Computed values

With r²SCAN+rVV10, we obtain for the reaction Si-H* + AlH3(NMe3) → Si-AlH2(NMe3)* + H2 (ligand exchange on a hydrogen-ended surface) on (2×1) dimer reconstruction of silicon (100) bearing one chemisorbed hydrogen atom on each dimer atom (computational cell spanning 1.18 nm^2) (remark: its k-points omit Γ, so the gap may be too wide) a vacuum-aligned lowest empty level of the slab after reaction and purge of any gaseous product of -2.57 eV. With ωB97M-V//ωB97X-D3(BJ), we obtain for the oxidative addition Rh(CH2CHCH2)(CO)2(g) + HBr(g) → RhH(CH2CHCH2)Br(CO)2(g) (remark: this method missed its lab check on activation energies) an activation enthalpy at 298 K relative to the separated reactants on the singlet surface of 42.9 kJ mol⁻¹. With r²SCAN molecular dynamics, we obtain for the recoil ejection of H from the surface of amorphous Si2N2O terminated by 1.7 NH2, 3.4 OH and 3.4 NH per nm² (1.18 nm² slab at 0 K, H launched at 7.368 eV along the outward normal from 1.06 Å below the top atom, 1 bond to substrate O, single run) (remark: a learned potential made the glass) a peak restoring force on H of 5.71 eV/Å, a height of the H atom above its initial position when the force peaks of 1.14 Å, a θ_exit (from the surface normal, as the H comes clear) of 81 degrees, an E_∥ of H as it clears the surface of 1.71 eV, a substrate kinetic energy as the hydrogen atom escapes from the surface of 0.19 eV and a largest slab-atom displacement at the moment the ejected H comes clear of 0.17 Å. Calculations on a freestanding anatase (I41/amd) TiO2 (101) slab with 6 cation layers (bare 2×1 supercell of 39 Å² with 1 Ge substituting for Ti, dopants in cation layer 2 from the surface) with LDA on r²SCAN+rVV10 geometries (remark: not checked against measurements) yield a solution energy (taking up rutile GeO2 and giving off rutile TiO2) of 0.342 eV per Ge and a vacuum-level step change ΔΔE_vac (doped minus undoped, dopant side minus opposite side) of -0.03 eV.